Simulation summary

crystal & system & method & remark & result \\
\hline
freestanding ZrO$_2$ membrane with (100) faces and 6 cation layers, derived from the monoclinic P21/c polymorph & 2 NH$_3$ adsorbed on each surface per 28 Å² cell & r2SCAN+rVV10 & not checked against measurements & cation Bader charge averaged over cation layer 1 on both sides (layer 1 = outermost) 2.61 e; cation Bader charge averaged over cation layer 2 on both sides (layer 1 = outermost) 2.67 e; cation Bader charge averaged over cation layer 3 on both sides (layer 1 = outermost) 2.67 e \\
freestanding HfO$_2$ membrane with ($\bar{1}$11) faces and 2 cation layers, derived from the monoclinic P21/c polymorph & nothing adsorbed on either face & r2SCAN+rVV10 & not checked against measurements & cation Bader charge averaged over cation layer 1 on both sides (layer 1 = outermost) 2.63 e \\
free-standing Hf$_{0.5}$Zr$_{0.5}$O$_2$ slab (parent phase: polar orthorhombic Pca21, orientation: (100), cation layers: 6) & polar c axis, layer-by-layer Hf/Zr ordering, 1 adsorbed HCl per face per 26 Å² surface unit cell & r2SCAN+rVV10 & not checked against measurements & average Bader charge on the cations of cation plane 1, counting from the surface with positive polarization charge 2.61 e; average Bader charge on the cations of cation plane 2, counting from the surface with positive polarization charge 2.67 e; average Bader charge on the cations of cation plane 3, counting from the surface with positive polarization charge 2.67 e; average Bader charge on the cations of cation plane 4, counting from the surface with positive polarization charge 2.67 e; average Bader charge on the cations of cation plane 5, counting from the surface with positive polarization charge 2.66 e; average Bader charge on the cations of cation plane 6, counting from the surface with positive polarization charge 2.61 e \\